Calculated properties

- fluorinated monoclinic HfO2(-111), with 18.3 F per nm², C atom (bonded to 3 H and C; C-C 1.50 Å) of intact adsorbed Si(OEt)4, coverage 0.76 per nm²: r2SCAN ΔSCF on r2SCAN+rVV10 geometries (remark: not checked against measurements; the surface is metastable, as it has a lower form; a bond of the surface opens) ΔE_B(C 1s) versus C bonded to 3 H and C in Si(OEt)4 vapour 0.64 eV, initial-state part of the C 1s shift (relative to C bonded to 3 H and C in gaseous Si(OEt)4) 1.37 eV, final-state (screening) part of the C 1s shift (relative to C bonded to 3 H and C in gaseous Si(OEt)4) -0.73 eV
- Cu2O(111) (clean surface), C atom (in C4H10AlO; bonded to 3 H and C, and to Cu of the surface) of reacted AlMe2(OiPr) (split into C4H10AlO (on Cu and O) and CH3 (on O)), coverage = 0.81/nm2: PBEsol ΔSCF on r2SCAN+rVV10 geometries (remark: not checked against measurements; another termination may be more stable; the surface is metastable, as it has a lower form; includes a rearrangement of the slab; other products may be lower) C 1s binding energy minus that of C bonded to 3 H and one C in gaseous AlMe2(OiPr) -0.04 eV
- bare, unpassivated (-111) surface of the monoclinic polymorph of ZrO2, C atom (bonded to 3 H and N; C-N 1.43 Å) of intact adsorbed Ta(NMe2)5, coverage = 0.75/nm2: HSE06 ΔSCF on r2SCAN+rVV10 geometries (remark: not checked against measurements; partly dissociated, with a bond stretched by over 18%) C 1s CLS relative to the C bound to 3 H and N in gas-phase PDMAT 0.12 eV
- SiO2 on the polar faces of 4H-SiC, C atom (bonded to 4 Si at 1.79 to 1.86 Å; 2.8 Å from the defect's centre; 1.6 Å into the 4H-SiC from the interface at the Si face (0001) of 4H-SiC) at interstitial H (charge 0; spin moment 1 μB; 1.2 Å into the amorphous SiO2 from the interface at the Si face (0001) of 4H-SiC) in a stack: PBEsol ΔSCF on HSE06 geometries (remark: atoms' shifts narrowly missed their lab check; one small model of the interface; the mean of any spin-split line) C 1s binding energy shift with respect to the average in the interior of defect-free 4H-SiC -0.67 eV
- am-SiO2 with a surface OH concentration of 4.1 per nm², C atom (in a molecule with no bond to the surface; bonded to 3 H and C; one of 4 alike) of intact adsorbed SiH3(NiPr2), coverage = 0.69/nm2: PBEsol ΔSCF on r2SCAN+rVV10 geometries (remark: not checked against measurements; one small patch, and a learned potential made the glass; the surface is metastable, as it has a lower form; at best metastable, as a reacted form is lower) BE(C 1s) − BE(C 1s, C bonded to 3 H and C in SiH3(NiPr2) gas) 0.05 eV
- pristine copper (111) substrate, C atom (bonded to H and 2 C; one of 3 alike) of intact adsorbed pyridine, coverage = 1.14/nm2: r2SCAN ΔSCF on r2SCAN+rVV10 geometries (remark: not checked against measurements; a charge-transfer final state, so the main line may lie higher) core-level C 1s binding-energy shift (relative to C bonded to H and 2 C in gaseous pyridine, a mean over 3 such atoms, after adding the adsorbate-free surface's work function) -0.90 eV, final-state (screening) part of the C 1s shift (relative to C bonded to H and 2 C in gaseous pyridine, a mean over 3 such atoms, after adding the adsorbate-free surface's work function) -2.46 eV
- ZnO(0001) (wurtzite, hydroxylated, 5.6 bridging OH/nm²), C atom (bonded to H and 2 C, and to Zn of the surface) of intact adsorbed acetylacetone (enol), coverage = 0.92/nm2: r2SCAN ΔSCF on r2SCAN+rVV10 geometries (remark: not checked against measurements; the slab has an unscreened polarization field; at best metastable, as a reacted form is lower; a bond of the surface opens) C 1s core-electron binding energy shift (ΔCEBE) from the C whose bonded neighbours are H and 2 C in gas-phase H(acac) -2.90 eV, initial-state part of the C 1s shift (relative to C bonded to H and 2 C in gaseous Hacac) -1.31 eV, final-state (screening) part of the C 1s shift (relative to C bonded to H and 2 C in gaseous Hacac) -1.59 eV
- bare TiN(100), C atom (bonded to F, and to N and 2 Ti of the surface) of intact adsorbed CF, coverage 0.86 per nm²: r2SCAN ΔSCF on r2SCAN+rVV10 geometries (remark: not checked against measurements; at best metastable, as a reacted form is lower) E_B(C 1s) + Φ(adsorbate-free surface) − E_B(C 1s of C bonded to 4 H in gas-phase CH4) -3.17 eV, initial-state C 1s binding energy shift (vs. C bound to 4 H in gaseous CH4, work function of the adsorbate-free surface added) 1.63 eV, final-state (FS) term of the C 1s CLS (ref. C bound to 4 H in CH4 gas, adsorbate-free surface WF added) -4.80 eV
- bare α-Al2O3(0001), C atom (bonded to H and C, and to O of the surface) of intact adsorbed C2H2, coverage 0.73 per nm²: r2SCAN ΔSCF on r2SCAN+rVV10 geometries (remark: not checked against measurements) ΔE_B(C 1s) relative to gas-phase C2H2 (C bonded to H and C) -0.75 eV, ΔE_B^IS(C 1s) with respect to C bound to H and C in gaseous C2H2 1.02 eV, final-state (core-hole screening) contribution to ΔE_B(C 1s), ref. C bonded to H and C in gaseous C2H2 -1.77 eV
- MgO(100) (clean surface), C atom (bonded to 2 F and C) of intact adsorbed hexafluorobutadiene, coverage = 0.71/nm2: HSE06 ΔSCF on r2SCAN+rVV10 geometries (remark: not checked against measurements; at best metastable, as a reacted form is lower; less sure, as electrons probably drifted into a level that the hole pulls down) BE(C 1s) − BE(C 1s, C bonded to 2 F and C in C4F6 gas) -2.13 eV
- pristine rhodium (111) substrate, C atom (bonded to 3 H and N) of intact adsorbed HNEtMe, coverage = 1.01/nm2: r2SCAN ΔSCF on r2SCAN+rVV10 geometries (remark: not checked against measurements) core-level C 1s binding-energy shift (relative to C bonded to 3 H and N in gaseous HNEtMe, after adding the adsorbate-free surface's work function) -0.60 eV, initial-state part of the C 1s shift (relative to C bonded to 3 H and N in gaseous HNEtMe, after adding the adsorbate-free surface's work function) 1.83 eV, final-state (screening) part of the C 1s shift (relative to C bonded to 3 H and N in gaseous HNEtMe, after adding the adsorbate-free surface's work function) -2.43 eV
- (0001)-oriented β-Si3N4 with 6.0 F per nm² and 6.0 NH per nm², C atom (in CH3; bonded to 3 H, and to Si of the surface) of reacted AlMe2(OiPr) (split into C4H10AlFO (with F from the slab, on F) and CH3 (on Si)), coverage = 0.67/nm2: PBEsol ΔSCF on r2SCAN+rVV10 geometries (remark: not checked against measurements; other products may be lower) chemical shift of the carbon 1s binding energy relative to carbon bound to 3 H and Al in dimethylaluminium isopropoxide vapour -0.46 eV
- bare anatase TiO2(101), C atom (bonded to H, 2 C and Mg; one of 2 alike) of intact adsorbed MgCp2, coverage 0.86 per nm²: HSE06 ΔSCF on r2SCAN+rVV10 geometries (remark: not checked against measurements; partly dissociated, with a bond stretched by over 18%) C 1s core-level shift (CLS) referenced to the C atom with H, 2 C and Mg neighbors in an isolated MgCp2 molecule -1.15 eV
- bare Pt(111), C atom (in CH3; bonded to 3 H, and to Pt of the surface) of the adsorbed product of the step OMe* → O* + CH3* (earlier: OMe is adsorbed alone), coverage 0.94 per nm²: PBEsol ΔSCF on r2SCAN+rVV10 geometries (remark: not checked against measurements; the program warned about the relaxation's electronic state; the product may have lower forms) core-level C 1s binding-energy shift (relative to C bonded to 3 H and O in gaseous MeOH, after adding the adsorbate-free surface's work function) -3.59 eV
- O-covered Ir(111) (0.25 ML, fcc sites, 2×2), C atom (in C4H11NSi; bonded to 2 H, N and C; one of 2 alike) of reacted SiH3(NEt2) (split into C4H11NSi (on Ir and O), OH (with O from the slab, with no bond to the surface) and H (on Ir)), coverage = 0.98/nm2: r2SCAN ΔSCF on r2SCAN+rVV10 geometries (remark: not checked against measurements; other products may be lower) core-level C 1s binding-energy shift (relative to C bonded to 2 H, N and C in gaseous SiH3(NEt2), after adding the adsorbate-free surface's work function) -0.75 eV, initial-state part of the C 1s shift (relative to C bonded to 2 H, N and C in gaseous SiH3(NEt2), after adding the adsorbate-free surface's work function) 1.30 eV, final-state (screening) part of the C 1s shift (relative to C bonded to 2 H, N and C in gaseous SiH3(NEt2), after adding the adsorbate-free surface's work function) -2.05 eV
- Ru(0001) with one hcp-bound O atom per four top-layer Ru atoms (2×2 periodicity), C atom (in C2H5; bonded to 2 H and C, and to 2 Ru of the surface) of reacted ZnEt2 (split into C2H5Zn (on Ru) and C2H5 (on Ru)), coverage = 0.57/nm2: PBEsol ΔSCF on r2SCAN+rVV10 geometries (remark: not checked against measurements; other products may be lower) core-level C 1s binding-energy shift (relative to C bonded to 2 H, C and Zn in gaseous ZnEt2, after adding the adsorbate-free surface's work function) -0.39 eV
- pristine tungsten (110) substrate, C atom (bonded to 2 H, N and C; one of 3 alike) of intact adsorbed NEt3, coverage = 0.88/nm2: r2SCAN ΔSCF on r2SCAN+rVV10 geometries (remark: not checked against measurements) core-level C 1s binding-energy shift (relative to C bonded to 2 H, N and C in gaseous NEt3, after adding the adsorbate-free surface's work function) -0.42 eV, initial-state part of the C 1s shift (relative to C bonded to 2 H, N and C in gaseous NEt3, after adding the adsorbate-free surface's work function) 2.03 eV, final-state (screening) part of the C 1s shift (relative to C bonded to 2 H, N and C in gaseous NEt3, after adding the adsorbate-free surface's work function) -2.45 eV
- 4H-SiC (space group P63mc), Be on Si's site next to Sc on Si's site, 4H polytype, charge -1, on the Si site with 4 C at 1.88 to 1.89 Å, atom: C with 1 Be at 1.77 Å, 2 Si at 1.87 to 1.88 Å and 1 Sc at 2.21 Å, 1.8 Å from the defect: PBEsol ΔSCF on r2SCAN geometries (remark: such values missed their lab check; HSE06 may give another structure; less sure, as charge may have moved towards the hole) C 1s binding energy shift with respect to the corresponding site in the pristine bulk -0.71 eV, C 1s XPS chemical shift vs. the mean of all carbon sites in the defect-free crystal -0.74 eV
- bare diamond(100), with symmetric dimers (2×1), C atom (in C2H6ClSi; bonded to 3 H and Si; one of 2 alike) of reacted SiMe3Cl (split into C2H6ClSi (on C) and CH3 (on C)), coverage 0.99 per nm²: HSE06 ΔSCF on r2SCAN+rVV10 geometries (remark: not checked against measurements; other products may be lower) ΔBE(C 1s) vs. C bonded to 3 H and 1 Si in Me3SiCl(g) -0.73 eV
- bare Ta(110), C atom (bonded to H and 2 C, and to 2 Ta of the surface; one of 5 alike) of intact adsorbed aniline, coverage 0.81 per nm²: PBEsol ΔSCF on r2SCAN+rVV10 geometries (remark: not checked against measurements) core-level C 1s binding-energy shift (relative to C bonded to H and 2 C in gaseous aniline, a mean over 5 such atoms, after adding the adsorbate-free surface's work function) 0.14 eV
- Si(100)-(2×1):Cl with Cl–Si–Si–Cl dimers, C atom (in CH2; bonded to 2 H, and to 2 Si of the surface) of reacted CH2 (inserted into a surface Si-Si bond), coverage = 0.85/nm2: r2SCAN ΔSCF on r2SCAN+rVV10 geometries (remark: not checked against measurements; other products may be lower) shift in C 1s core ionisation energy relative to carbon attached to 4 H in CH4 gas -1.76 eV, C 1s binding-energy shift excluding final-state relaxation, relative to C coordinated to 4 H in gaseous CH4 1.59 eV, screening contribution to the C 1s binding energy shift with respect to C bound to 4 H atoms in gaseous CH4 -3.35 eV
- hydroxyl-terminated beta-Ga2O3 (010) surface carrying 5.8 OH/nm² at terminal sites and 5.8 OH/nm² at bridging sites, C atom (in C2H3O2; bonded to 2 O and C) of the adsorbed product of the step OH* + AcOH → OAc* + H2O, coverage = 0.73/nm2: PBEsol ΔSCF on r2SCAN+rVV10 geometries (remark: not checked against measurements; the product may have lower forms; less sure, as electrons probably drifted into a level that the hole pulls down) BE(C 1s) − BE(C 1s, C bonded to 2 O and C in AcOH gas) -1.53 eV
- surface-hydroxylated bixbyite-structured Y2O3(111) bearing 3.1 bridge-bonded OH per nm², C atom (in C3H9Si; bonded to 3 H and Si; C-Si 1.88 Å) of reacted SiMe3Cl (split into C3H9Si (on O) and Cl (on Y)), coverage = 0.52/nm2: r2SCAN ΔSCF on r2SCAN+rVV10 geometries (remark: not checked against measurements; other products may be lower) ΔBE(C 1s) vs. C bonded to 3 H and 1 Si in Me3SiCl(g) -1.51 eV, C 1s ΔE_i, initial-state part, relative to C bonded to 3 H and Si in gaseous TMCS -0.59 eV, screening contribution to the C 1s binding-energy shift relative to C bonded to 3 H and Si in chlorotrimethylsilane vapour -0.92 eV
- AlN(10-10) (clean surface), C atom (in C6H16NSi; bonded to 3 H and C; C-C 1.53 Å) of reacted SiH3(NiPr2) (split into C6H16NSi (on Al and N) and H (on Al)), coverage = 1.08/nm2: PBEsol ΔSCF on r2SCAN+rVV10 geometries (remark: not checked against measurements; other products may be lower) BE(C 1s) − BE(C 1s, C bonded to 3 H and C in SiH3(NiPr2) gas) -0.34 eV
- buckled-dimer Si0.5Ge0.5(100)p(2×2) surface without adsorbates, C atom (bonded to H and 2 C; one of 3 alike) of intact adsorbed pyridine, coverage = 0.82/nm2: PBEsol ΔSCF on r2SCAN+rVV10 geometries (remark: not checked against measurements; one random arrangement of the alloy; less sure, as electrons probably drifted into a level that the hole pulls down) ΔE_B(C 1s) vs. C bonded to H and 2 C in pyridine gas, averaged over 3 such atoms -0.56 eV
- bare GaAs(110), C atom (bonded to H and 2 C; one of 3 alike) of intact adsorbed pyridine, coverage 0.74 per nm²: PBEsol ΔSCF on r2SCAN+rVV10 geometries (remark: not checked against measurements; less sure, as electrons probably drifted into a level that the hole pulls down) ΔE_B(C 1s) vs. C bonded to H and 2 C in pyridine gas, averaged over 3 such atoms -0.55 eV
- pristine cobalt (0001) substrate, C atom (in C2H6In; bonded to 3 H and In; one of 2 alike) of the adsorbed product of the step InMe3 → InMe2* + Me*, coverage = 1.19/nm2: PBEsol ΔSCF on r2SCAN+rVV10 geometries (remark: not checked against measurements; the product may have lower forms) E_B(C 1s) + Φ(adsorbate-free surface) − E_B(C 1s, C bonded to 3 H and In in gas-phase InMe3) -1.33 eV